Simulation summary

compound; symmetry; functional; result
Ba3Pd7B2; R-3m; DFT-r2SCAN; "ε2 at 0.5 eV excluding the intraband (Drude) term 70; ε2 at 0.75 eV excluding the intraband (Drude) term 35; ε2 at 1 eV excluding the intraband (Drude) term 21; ε2 at 1.25 eV excluding the intraband (Drude) term 14; ε2 at 1.5 eV excluding the intraband (Drude) term 14; ε2 at 2 eV excluding the intraband (Drude) term 15"
CaCu₄Ag intermetallic; F4̄3m; DFT-r2SCAN; "ε2 at 3 eV excluding the intraband (Drude) term 8.1; ε2 at 5 eV excluding the intraband (Drude) term 4.3"